First-principles data

| crystal | symmetry | method | electron mass (in the ab plane) [m_e] | electron mass (along c) [m_e] |
|---|---|---|---|---|
| Ba3Cl4F4Pb | No. 99 | r²SCAN | 0.68 | 3.5 |